Calculated properties

With r2SCAN meta-GGA, we obtain for Be$_\text{i}$ diffusion in hexagonal NbB$_2$ [#191] a magnetic moment of Be (in the lowest state) of 0 μB, a relaxation volume (in the lowest state) of 12.9 Å³ and a shortest Be-B distance (in the lowest state) of 1.89 Å. Calculations on substitutional beryllium on an copper site in a-Cu$_{50}$Ta$_{50}$ (mean of the per-site values) with r2SCAN meta-GGA (remark: a learned potential made the glass) yield a magnetic moment of Be of 0 μB and a distance from Be to its nearest atom of 2.27 Å. Calculations on a substitutional beryllium impurity at the aluminum site in hexagonal V$_2$AlC [#194] with r2SCAN meta-GGA yield a magnetic moment of Be of 0 μB, a relaxation volume of -3.8 Å³, a shortest Be-V distance of 2.70 Å and a shortest Be-Al distance of 2.83 Å. Calculations on Be interstitial in a-Ta$_{50}$Si$_{20}$N$_{30}$ (largest-void insertion with ionic relaxation, mean of the per-site values) with r2SCAN meta-GGA (remark: a learned potential made the glass) yield a magnetic moment of Be (at the easiest hop's saddle) of 0 μB and a distance from Be to its nearest atom (at the easiest hop's saddle) of 1.91 Å. Calculations on beryllium diffusion by exchange with a vacancy in hexagonal TaSi$_2$ [#180] (Si-site substitutional–vacancy pair, vacancy also on the Si site) with r2SCAN meta-GGA yield a magnetic moment of Be (at the transition state) of 0 μB, a relaxation volume (at the transition state) of -1.9 Å³, a shortest Be-Si distance (at the transition state) of 2.45 Å and a shortest Be-Ta distance (at the transition state) of 2.58 Å.